Simulation summary

compound; functional; remark; result
Ti_Mo–H_ad complex in free-standing monolayer 2H-MoTe₂; rev-vdW-DF2; "the same atoms are lower as another defect; not checked against measurements"; formation energy when neutral (from hcp Ti, H2 gas and bcc Mo) 0.00 eV
Au on Se's site in free-standing monolayer 2H-WSe2; r2SCAN+rVV10; "a lower bound, as the guest's own compounds aren't counted; not checked against measurements"; "formation energy in charge state 0, W-rich conditions, with Au in equilibrium with fcc Au 2.71 eV; formation energy in charge state 0, Se-rich conditions, with Au in equilibrium with fcc Au 3.52 eV"
Cr on Mo's site beside a vacancy of S in free-standing monolayer 2H-MoS2; HSE; "a hybrid suits the metal reservoir poorly; not checked against measurements"; formation energy when neutral (from bcc Cr, bcc Mo and α-S) 4.18 eV
substitutional Sn on the Bi site in freestanding BiOCl monolayer; rev-vdW-DF2; not checked against measurements; formation energy when neutral (from α-Sn and solid Bi) 0.78 eV
Pb on In's site in free-standing monolayer InSe; HSE; not checked against measurements; formation energy when neutral (from fcc Pb and solid In) 1.45 eV
Pt/arsenene (adatom on a free-standing β-phase monolayer); HSE; "the same atoms are lower as another defect; depends on the cell's size; a hybrid suits the metal reservoir poorly; not checked against measurements"; formation energy of the neutral defect relative to bulk fcc Pt 1.53 eV
monolayer puckered GeSe (free-standing) containing Sn_Ge; HSE; not checked against measurements; formation energy when neutral (from α-Sn and diamond-structure Ge) -0.38 eV
Co on Pt's site in free-standing monolayer 1T-PtSe2; HSE; "a hybrid suits the metal reservoir poorly; a lower bound, as the guest's own compounds aren't counted; not checked against measurements"; "neutral-state formation energy at Pt-rich chemical potentials, with hexagonal close-packed cobalt as the Co source 1.07 eV; neutral-state formation energy at Se-rich chemical potentials, with hexagonal close-packed cobalt as the Co source -0.48 eV"
free-standing pentagonal PdSe₂ ML with H on one Se site; rev-vdW-DF2; "a lower bound, as the guest's own compounds aren't counted; not checked against measurements"; "formation energy in charge state 0, Se-rich conditions, with H in equilibrium with H₂ gas 2.07 eV; formation energy in charge state 0, Pd-rich conditions, with H in equilibrium with H₂ gas 1.88 eV"
substitutional defect Sb_Se in an unsupported 2H-MoSe₂ sheet one monolayer thick; rev-vdW-DF2; not checked against measurements; formation enthalpy of the neutral defect relative to solid Sb and solid Se 2.01 eV
substitutional P on the Se site in freestanding GaSe monolayer; rev-vdW-DF2; "a lower bound, as the guest's own compounds aren't counted; not checked against measurements"; "neutral-defect formation energy (gallium-rich, P from black phosphorus) 0.57 eV; neutral-defect formation energy (selenium-rich, P from black phosphorus) 1.63 eV"
F_ads on free-standing monolayer puckered SnS; HSE; not checked against measurements; defect formation energy in the neutral charge state, with the chemical potential set by F₂ gas -2.14 eV